Simulation summary

1. wurtzite ZnO, C substituting for O (CO), charge 0, spin 1, about C1 symmetry, nucleus: Zn with 3 O at 1.96 to 2.01 Å and 1 C at 2.01 Å, 2.01 Å from the atom with the most spin: r2SCAN on HSE06 geometries C_Q(⁶⁷Zn) 5.44 MHz, Voronoi spin population of the atom 0.092 electrons